crystal; space group; theory; remark; result
RbLiUSe3; Cmcm; HSE06; -; theoretical least direct gap 2.55 eV
Ca2BiAlO6; P21/c; HSE06; -; "theoretical least direct gap 3.35 eV; theoretical band gap with spin-orbit coupling 3.25 eV; theoretical least direct gap with spin-orbit coupling 3.38 eV"
Cu2CdGeTe2Se2; C2; HSE06; -; "theoretical least direct gap 0.79 eV; theoretical band gap with spin-orbit coupling 0.66 eV; theoretical least direct gap with spin-orbit coupling 0.66 eV"
SnRuTe; P2₁/c, #14; HSE06; -; "theoretical least direct gap 0.73 eV; theoretical band gap with spin-orbit coupling 0.64 eV; theoretical least direct gap with spin-orbit coupling 0.75 eV"
C₁₆H₂₈Co₂N₂O₂₂P₄; P1̄, #2; HSE06; -; theoretical least direct gap 3.47 eV
SbAsO₄; C2/c, #15; HSE06; -; "theoretical least direct gap 4.08 eV; theoretical band gap with spin-orbit coupling 3.97 eV; theoretical least direct gap with spin-orbit coupling 4.09 eV"
C₈H₁₆Cl₂O₄Pu; P1̄, #2; HSE06; -; theoretical least direct gap 2.74 eV
C₁₄H₁₅FeNO₂; P2₁, #4; r²SCAN+rVV10; -; theoretical least direct gap 2.96 eV
BaGa₂Si₂O₈; P2₁/c, #14; HSE06; -; "theoretical least direct gap 6.07 eV; theoretical band gap with spin-orbit coupling 6.07 eV"
K3Na3Nb8O15(PO4)5; R32; HSE06; -; theoretical least direct gap 0.39 eV
Ba₂Zr₃S₈; C2/m, #12; HSE06; -; "theoretical least direct gap 2.52 eV; theoretical band gap with spin-orbit coupling 2.37 eV"
BaMnBiF; P4/nmm, #129; HSE06; -; theoretical least direct gap 1.42 eV
FrSbO(OH)₄; P1̄, #2; HSE06; -; "theoretical least direct gap 5.33 eV; theoretical band gap with spin-orbit coupling 5.19 eV; theoretical least direct gap with spin-orbit coupling 5.30 eV"
Mg₄HgS₅; R3m, #160; HSE06; -; "theoretical least direct gap 2.28 eV; theoretical band gap with spin-orbit coupling 2.28 eV; theoretical least direct gap with spin-orbit coupling 2.28 eV"
KCe₂Ag₃S₆; C2/m, #12; HSE06; -; "theoretical least direct gap 1.47 eV; theoretical band gap with spin-orbit coupling 1.22 eV; theoretical least direct gap with spin-orbit coupling 1.36 eV"
MgZrRuSn; F4̄3m, #216; HSE06; -; "theoretical least direct gap 1.31 eV; theoretical band gap with spin-orbit coupling 1.30 eV; theoretical least direct gap with spin-orbit coupling 1.30 eV"
LiBaTmCl₆; P3̄1c, #163; HSE06; 4f levels left out; theoretical least direct gap 6.94 eV
Cu2CdSiSe4; Pmn21; HSE06; -; "theoretical least direct gap 1.57 eV; theoretical band gap with spin-orbit coupling 1.55 eV"
Cm₂H₄Se; R3̄m, #166; HSE06; -; "theoretical least direct gap 2.24 eV; theoretical band gap with spin-orbit coupling 1.94 eV"
Ba3MgSn2; Ibam; HSE06; -; "theoretical least direct gap 0.56 eV; theoretical band gap with spin-orbit coupling 0.55 eV; theoretical least direct gap with spin-orbit coupling 0.55 eV"
Ba2Cd2As2O; P63/mmc; HSE06; -; "theoretical least direct gap 1.01 eV; theoretical band gap with spin-orbit coupling 0.92 eV"
C₂₄H₁₈Cu₂I₂N₄O₃; C2, #5; HSE06; -; "theoretical least direct gap 2.38 eV; theoretical band gap with spin-orbit coupling 2.30 eV; theoretical least direct gap with spin-orbit coupling 2.30 eV"
AlSCl; C2/m; HSE06; -; "theoretical least direct gap 4.99 eV; theoretical band gap with spin-orbit coupling 4.89 eV"
Rb₂TlCu₂F₇; I4/mmm, #139; HSE06; -; theoretical least direct gap 3.67 eV